Simulation summary

formula & system & functional & remark & peak energy of the O K-edge absorption (5th of 5 peaks) [eV] \\
\hline
a-InGaO (In:Ga = 1:2) & O atom (neighbours In at 1.99 Å (which has 4 O), In at 2.02 Å (5 O), Ga at 2.05 Å (5 O); 2.85 Å from the defect) at an O vacancy (charge +2; the missing O was bonded to 1 In and 2 Ga; nearest metals Ga at 2.4 Å, In at 2.5 Å, Ga at 2.5 Å, In at 3.1 Å and Ga at 3.6 Å), smeared by 1 eV, energy axis anchored to the peak position measured for ZnO & r2SCAN with a full core hole & such values missed their lab check; a learned potential made the glass; includes a lasting rearrangement of the glass & 543.3 \\
amorphous InGaZnO_x (In/Ga/Zn molar ratio 1/1/2) & O atom (neighbours Zn at 1.96 Å (which has 4 O), Zn at 2.04 Å (4 O), In at 2.15 Å (6 O), In at 2.15 Å (5 O)), quenched structure 6, no defects, broadening of 1 eV, energy axis shifted so the ZnO peak matches experiment & r2SCAN with half a core hole & such values missed their lab check; a learned potential made the glass & 545.2 \\